Simulation summary

bimolecular oxidative-addition reaction between NiCl₂(g) and SiHCl₃(g) producing NiH(SiCl₃)Cl₂(g); r2SCAN-D4//ωB97X-D3(BJ) (remark: the same calculation in ωB97M-V missed its lab check on activation energies; the saddle lies below the product; part of the path wasn't followed, so the barrier may be higher; a far lower saddle may exist); transition-state enthalpy at 298 K (relative to the separated reactants, triplet path) 161.6 kJ/mol